Calculated properties

AlIn2GaN4 (Cm, no. 8), 1/1 superlattice by r2SCAN meta-GGA → CBM effective mass 0.13 m0